Computed values

r2SCAN+U+rVV10 gives KGdCuO$_{3}$ (#11) a formation energy of -2.16 eV per atom. r2SCAN meta-GGA gives the (010) surface of LiCdGe (#14) a surface energy of 0.56 J/m². r2SCAN meta-GGA predicts that the (20$\bar{2}$1) surface of ZrNbNi$_{6}$ (#187) (ISPIN = 1) has a surface energy of 2.41 J/m². HSE06 hybrid DFT predicts that BaSrCaIn6O12 (P-6) has a calculated least direct gap of 3.59 eV and a calculated band gap with spin-orbit coupling of 3.55 eV. r2SCAN meta-GGA gives CaAu (Pm-3m) a shear modulus of 21 GPa and a Young's modulus of 55 GPa. r2SCAN meta-GGA predicts that the (111) surface of D022 VAl3 (I4/mmm) has a work function of 4.26 eV. r2SCAN meta-GGA predicts that YScV$_{2}$O$_{8}$ (#119) has a formation energy of -3.21 eV per atom. DFT (PBEsol) predicts that Sc$_{2}$CoSi$_{2}$ (#12) has a bulk modulus of 130 GPa. r2SCAN meta-GGA predicts that the (101) surface of NbRuP (#62) has a work function of 3.98 eV. r2SCAN meta-GGA gives the (112) surface of TiCo$_{4}$Be$_{3}$ (#123) (ISPIN = 1) a surface energy of 2.94 J/m². r2SCAN meta-GGA predicts that the (130) surface of Rh$_{3}$Te$_{2}$ (#63) has a surface energy of 0.69 J/m². r2SCAN+rVV10 gives α-SnSe (Pnma) a step in the vacuum level across a free layer of 0.00 eV. r2SCAN+rVV10 predicts that Cu$_{2}$HgSiTe$_{4}$ (#111) has a density of 6.50 g/cm³, an energy above competing phases of 40 meV/atom, a cohesive energy of 3.07 eV/atom and a states at Fermi level of 0.05 per eV per atom. Measurements on Cu2HgSiTe4 (stannite, I-42m) find a density of 6.551 g/cm³ (300 K, X-ray). HSE06 hybrid DFT predicts that NaInTe$_{2}$ (#72) has a calculated band gap of 1.57 eV. an optimally tuned hybrid (PBE-based) gives Y(NO$_{3}$)$_{3}$ (#14) a tuned share of exact exchange at short range of 35.8 % and a spread of the Wannier function that it's tuned on of 1.68 Å². r2SCAN+D4 predicts that the (0001) surface of SbTe (#164) has a surface energy of 0.13 J/m².